We ran PET-MAD-S 1.6 (machine-learned potential) on Sc2Ru3Cu3C2 (P4mm) and found that its volume is 13.1 Å³ per atom.